First-principles data

We ran r2SCAN on a (0 1 0) slab of ZrTa2C3 in Pmmn (9.1 Å film) and found that its vacuum work function is 3.4 eV.